We ran r2SCAN on CsF2Tl in C2/m, monoclinic and found that its calculated band gap E_g is 4.13 eV.